Simulation summary

RPBE ΔSCF on r2SCAN+rVV10 geometries run on clean Rh(111) surface, Cl atom (bonded to 3 Rh of the surface) of reacted WCl6 (split into Cl5W (on Rh) and Cl (on Rh)), coverage 1.01 × 10¹⁴ cm⁻² (remark: not checked against measurements; other products may be lower) finished: Cl 2p3/2 XPS chemical shift referenced to Cl bonded to W in the free WCl₆ molecule after addition of the adsorbate-free surface's work function = -2.00 eV
RPBE//r2SCAN+rVV10 run on F-adsorbed Ge(100) (θ = 3.1 F/nm², clean starting surface: p(2×2), buckled dimers), reaction F(g) → F(surface), surface unit cell of 1.28 nm² (remark: r2SCAN+rVV10 missed its lab check on metals) finished: average ΔE of reaction over the coverage range from zero to the present coverage = -4.32 eV
r2SCAN+rVV10 run on AlN(10-10), with one F on each top Al and one H on each top N, band of the Al-F stretch of F bonded to Al (one mode per cell), 0.9 nm² supercell finished: wave number (harmonic) = 849 cm⁻¹, harmonic wavenumber after deuteration (H → D) = 855 cm⁻¹
PBEsol on rescaled r2SCAN geometries run on cobalt disilicide (space group #225), unsupported (111) film with a thickness of 0.61 nm, made, 6 atomic planes, both sides ending in Si 0.77 Å above the adjacent Co plane as cut, ordered F overlayer adsorbed on the upper side at 8.2 atoms nm⁻², current in the [101̄] direction at 300 K (remark: not checked against measurements) finished: conductance per unit width in the ballistic limit = 4.47 G₀/nm, ballistic conductance per unit area = 0.564 ×10¹⁵ S/m², ratio of ballistic conductance per cross-sectional area to that of the bulk = 0.702, electrical conductivity normalized to the bulk value for the same constant relaxation time = 0.630, ballistic conductance ratio G/G_clean (same crystallographic direction) = 0.536
r2SCAN+rVV10//rev-vdW-DF2 run on adsorbed CH₃I on Mo(321) (remark: the same calculation in rev-vdW-DF2 missed its lab check on binding energies) finished: adsorption Gibbs free energy ΔG_ads(T, p) at T = 200 °C and p = 10 Pa, harmonic approximation = -0.35 eV, adsorption Gibbs free energy ΔG_ads(T, p) at T = 300 °C and p = 10 Pa, harmonic approximation = -0.13 eV, adsorption Gibbs free energy ΔG_ads(T, p) at T = 400 °C and p = 10 Pa, harmonic approximation = 0.09 eV
r2SCAN+rVV10//rev-vdW-DF2 run on reaction NH3* → NH2* + H* on Ru(0001) precovered with 1.3 dmbd per nm², 1.59 nm² cell, dmbd: 2,3-dimethylbutadiene (remark: not checked against measurements) finished: surface reaction energy ΔE, each adsorbate in its own cell = -0.26 eV
r2SCAN-D4//ωB97X-D3(BJ) run on the gas-phase dissociative ionization e⁻ + GaI3 → GaI2⁺ + I + 2 e⁻ (remark: not checked against measurements) finished: minimum energy thermochemically required for the reaction at 0 K = 10.23 eV
r2SCAN ΔSCF on r2SCAN+rVV10 geometries run on clean C54 TiSi₂(001) surface, B atom (bonded to 4 H and B) of intact adsorbed B2H6, coverage 0.64 × 10¹⁴ cm⁻² (remark: its lab check passed, but had no case like this; the thin slab distorts; the surface is metastable, as it has a lower form; at best metastable, as a reacted form is lower; a charge-transfer final state, so the main line may lie higher) finished: Fermi-referenced B 1s XPS binding energy calibrated to a single measured peak = 189.53 eV
r2SCAN+rVV10 run on a-InGaZnO₄ (6.9 OH/nm²), C atom (in C2H7InNO; bonded to 3 H and N; one of 2 alike) of the adsorbed product of the step O-In(NMe2)2* + H2O → O-In(NMe2)(OH)* + HNMe2 (earlier: In(NMe2)3 monomer binds at O-H and loses NMe2 as HNMe2), coverage 0.86 × 10¹⁴ cm⁻² (remark: one small patch, and a learned potential made the glass; the surface is metastable, as it has a lower form; the product may have lower forms) finished: minimum bond distance r_min(C–H) = 1.09 Å, longest C–H bond length = 1.10 Å, length of the C–N bond = 1.47 Å, Δz above the uppermost heavy atom of the adsorbate-free surface = 1.6 Å
PBE0-D3(BJ)/SMD//B3LYP-D4 with 12 explicit outer waters run on aqueous half-reaction [FeCl(H2O)5]²⁺ + e⁻ ⇌ [FeCl(H2O)5]⁺ (remark: the method's mean absolute error on like measurements is 0.19 V) finished: standard reduction potential vs. SHE = 0.80 V
ωB97X-D3(BJ) run on gaseous WS2⁺, doublet, cation of: tungsten disulfide finished: zero-point energy EZP = 0.090 eV
ωB97M-V//r2SCAN+rVV10 run on amorphous Ta2O5 with 4.7 OH per nm², carrying the product of O-H* + Ru(tmm)(CO)3 → O-Ru(CO)3(tmm·H)*, reaction Ru(CO)3(tmm·H)* + H2 → Ru(CO)2(tmm·H)(H2)* + CO, 1.27 nm² cell (remark: not checked against measurements; one patch of a glass that a learned potential made; the slab has a lower form) finished: ΔE, separated reactants → adsorbed products = 0.59 eV, net reaction energy with reactants and products at infinite separation = 0.86 eV, desorption energy of the gaseous by-product = 0.27 eV
r2SCAN+rVV10 with PBEsol's Born charges and ε∞ run on TiO₂ in the rutile structure with Ti partially replaced by Be and Ta (1 and 2, respectively, in 16 formula units), clamped single-domain crystal at 0 K, lowest-energy atomic arrangement found, optimized at zero stress, space group Cm, referred to ideal rutile axes a ≤ b (remark: this method missed its lab check; the rutile cell is partly reconstructed; the rutile cell can't hold a distortion that may lower it; the cell is polar, so this may be a frozen ferroelectric's response; undoped rutile TiO2 comes out much too soft) finished: average static dielectric constant = 134, static dielectric constant ε0 in the a direction = 104, static dielectric constant along b = 117, static permittivity parallel to the c axis = 182
PBEsol run on Si(100)-(2×1) surface made up of H–Si–Si–NH₂ dimers with all NH₂ groups on one side of the row, band of the Si-N stretch of NH2 bonded to Si (mixed with the motion of the slab's own bonds; 4 modes per cell), 1.2 nm² supercell (remark: not checked against measurements) finished: out-of-plane IR intensity per cell = 39 km/mol
r2SCAN run on substitutional aluminum on an titanium site in a-Ti₄₇N₃₃O₂₀, averaged over sites (remark: a learned potential made the glass) finished: electrons lost by Al according to Bader charge analysis = 2.49 e, volume of the Bader basin of Al = 3.7 Å³, on-site magnetic moment of Al = 0.0 μ_B, nearest-neighbor distance of Al = 1.89 Å
detailed balance with unit sticking on r2SCAN+rVV10//rev-vdW-DF2 run on cyclo[C(CH2)CHCHCHCH] adsorbed on Ir(211) (remark: the same calculation in rev-vdW-DF2 missed its lab check on binding energies) finished: base-10 logarithm of the desorption rate constant in s⁻¹ at 200 °C = -29.5, base-10 logarithm of the desorption rate constant in s⁻¹ at 300 °C = -21.1, base-10 logarithm of the desorption rate constant in s⁻¹ at 400 °C = -15.2
r2SCAN+rVV10 run on densified non-crystalline SiO₂, one HCl molecule, most stable site in a single supercell, center 2.9 Å from the nearest unperturbed host atom, shortest guest–host distance d(H–O) = 2.03 Å (remark: not checked against measurements; the glass is a bond-switching model; for the intact gas, which may also react with the glass) finished: E_sol (vs. free gas, < 0 if bound) = -0.44 eV, zero-point energy correction to the solution energy = 0.05 eV
LAK on r2SCAN geometries run on amorphous ternary oxide containing gallium and zinc in a mole ratio of 2 to 1, O atom (bonded to 2 Ga and 1 Zn; 3.08 Å from the defect) at an O vacancy holding one H (charge +1; as H on metal; the missing O was bonded to 3 Ga; nearest metals Ga at 1.8 Å, Ga at 2.0 Å, Ga at 2.3 Å, Zn at 3.2 Å and Ga at 3.3 Å) (remark: such values missed their lab check; a learned potential made the glass) finished: ¹⁷O QCC (C_Q) = 4.39 MHz
LAK + Boltzmann transport with a constant mean free path run on YCuSi (space group #194), relaxed using the r2SCAN functional (remark: not checked against measurements) finished: orbital magnetoresistance with the field perpendicular to the current (three-axis average, field × mean free path = 100 T nm) = 2.0 %, orbital magnetoresistance with the field perpendicular to the current (three-axis average, field × mean free path = 1000 T nm) = 69 %, longitudinal orbital MR (three-axis average, field × mean free path = 100 T nm) = 0.27 %, longitudinal orbital MR (three-axis average, field × mean free path = 1000 T nm) = 5.4 %
r2SCAN+rVV10 run on interstitial Fe inside the layer in free-standing monolayer 1T-SnS2 (remark: the same atoms are lower as another defect; such values missed their lab check) finished: trap level Et − Ev (+/0) = 1.29 eV, trap depth Ec − Et (+/0) = 0.66 eV, Fermi-level position of the +1/0 charge-state transition, with the vacuum level as zero = -5.82 eV
harmonic transition-state theory on RPBE//rev-vdW-DF2 run on reaction Ta(N(CH3)2)(NH)* → Ta(N(CH3)2)* + NH* on N-terminated ε-TaN(10-11) (remark: the saddle has no imaginary mode on a rigid slab) finished: 200 °C forward rate constant, log10(k/s⁻¹) = 9.1, 300 °C forward rate constant, log10(k/s⁻¹) = 9.9, 400 °C forward rate constant, log10(k/s⁻¹) = 10.5, log10 of the site-normalized backward rate constant in s⁻¹ at unit coverages, 300 °C = 7.2
LAK on r2SCAN+rVV10 geometries run on 2H-WS2 (P63/mmc) with Nb on 3.12% of the W sites (5.7×10²⁰ cm⁻³), bulk layered crystal, periodic array of neutral dopants, at the undoped r2SCAN+rVV10 lattice, no spin-orbit coupling (remark: the same calculation in HSE06 missed its lab check) finished: m*_opt along c (rigid-band model of the undoped host at the same hole density) = 0.882 m0, optical mass m*_opt normal to c (undoped host, rigid bands, same hole concentration) = 0.690 m0
HSE06 run on regular Si-O bond near the interface of SiO2 on Si0.5Ge0.5(001) strained to Si, 0.6 Å into the Si0.5Ge0.5 from interface 1, total charge 0, reaction: Si-O + H2 → Si-H + H-O (remark: one path at one site in one model; the reactants have a lower arrangement; not checked against measurements) finished: energy barrier from the initial state to the transition state = 2.24 eV, energy difference between final and initial states, E_f − Ei = 1.49 eV
optB88-vdW//rev-vdW-DF2 run on nickel monosilicide (space group #62), (102) face, outer planes as cut: Ni/Si/Ni/Ni at depths of 0.0/0.1/0.6/1.3 Å, axes: 5.2 × 3.4 × 5.6 Å (remark: not checked against measurements) finished: specific surface energy (at mid-range chemical potentials) = 2.7 J/m2
transition-state theory on r2SCAN+rVV10 run on a-HfO₂ (6.7 OH/nm²), reaction [C4H9S]* + Hf(MeCp)2Me(OMe) → Me* + [C4H9S]Hf(MeCp)2(OMe) (Hf(MeCp)2Me(OMe) = methoxo(methyl)bis(methylcyclopentadienyl)hafnium) at a full inhibitor layer of butanethiol (bound by BuSH + OH* → C4H9S* + H2O; 3.3 per nm²), less one molecule per cell,, at a gas pressure of 10 Pa, in a 1.19 nm² simulation cell (remark: not checked against measurements; one patch of a glass that a learned potential made; with estimated vibrations) finished: log10(A / s⁻¹) for the reaction from the adsorbed state at 250 °C = 10.4, log10[k(250 °C)/s⁻¹] for the adsorbed precursor state reacting = -2.9
LAK + Boltzmann transport with a constant relaxation time run on gamma-zirconium monohydride, relaxed using the r2SCAN functional (remark: the same calculation in r2SCAN missed its lab check on Hall coefficients for a constant mean free path; the mean Hall coefficient's sign depends on the scattering that is assumed; so anisotropic that a polycrystal's value can lie far from the mean) finished: low-field ordinary Hall constant at 295 K for a field applied along the a direction (positive if hole-like) = -0.658 ×10⁻¹⁰ m³/C, 295 K low-field ordinary Hall coefficient (B along c, electrons negative, holes positive) = 0.797 ×10⁻¹⁰ m³/C, ordinary Hall coefficient R0 in the weak-field limit at 295 K, averaged over directions (negative for electron-like carriers) = -0.173 ×10⁻¹⁰ m³/C
r2SCAN+rVV10 with HSE06 band edges run on rhombohedral germanium(II) telluride, As-for-Ge substitution (AsGe) (remark: a further charge may be stable; this method missed its lab check) finished: highest stable charge state = 1 e, q_min (lowest stable charge state) = 0.00 e
ωB97M-V//ωB97X-D3(BJ) run on the product complex of the gas-phase ligand exchange MoCl4 + Al(CH3)3 → Mo(CH3)Cl3 + Al(CH3)2Cl, triplet (remark: not checked against measurements) finished: ΔH_298 with respect to the isolated reactants = -152.1 kJ mol⁻¹
r2SCAN+rVV10 run on Cu₂O(100) slab with 5.6 bridge-bonded OH per nm² (native Cu oxide model), MoCl5 adsorbed on a full inhibitor layer of butanethiol (bound by BuSH + OH* → C4H9S* + H2O; 5.6 per nm²), less one molecule per cell,, 1.43 nm² surface unit cell (remark: not checked against measurements) finished: energy change on adsorption of the intact molecule (negative if bound) = -1.71 eV
ωB97M(2)//PBE0-D3(BJ) run on gas-phase reaction Te(NEt2)2 + H2O → Te(NEt2)(OH) + HNEt2 (remark: not checked against measurements; the barrier from the reactants' complex may be much higher) finished: single-step enthalpy of the transition state relative to separated reactants at 298 K = 33.3 kJ mol⁻¹
PBEsol run on Lu-doped wurtzite GaN with Lu on 16.7% of cation sites, -2% biaxially strained (0001) film, disorder represented by a single Ga₄₀Lu₈N₄₈ SQS, concerted polarization flip through the flat-layered hexagonal structure (remark: the same calculation in r2SCAN+rVV10 missed its lab check; real films switch at far lower fields) finished: intrinsic Ec from the steepest slope of the path (forward) = 44.2 MV/cm, intrinsic switching field from the maximum slope of the energy path, backward = 42.8 MV/cm
r2SCAN-D4//ωB97X-D3(BJ) run on F atom loss from gaseous CH₂FCHF to form C₂H₃F, parent molecule: 1,2-difluoroethyl radical (remark: not checked against measurements) finished: dissociation energy at 0 K = 2.18 eV